{"compound": "AlGa5N6", "space_group": "R3", "method": "HSE06 hybrid DFT", "computed minimum vertical band gap [eV]": 3.589}
{"compound": "InAl4N5", "space_group": "I-4", "method": "DFT (PBEsol)", "elastic constant C33 [GPa]": 266.5, "elastic constant C44 [GPa]": 152.8, "Hill-averaged Poisson ratio": 0.267, "calculated Vickers hardness (empirical relation) [GPa]": 15.56, "polycrystalline P-wave velocity [km/s]": 8.689, "polycrystalline shear wave velocity [km/s]": 4.897}